Calculated properties

Within r²SCAN+rVV10, CaGa2Sb2O7 (space group R32) is found to have a net magnetization of 0.00 Bohr magnetons per atom.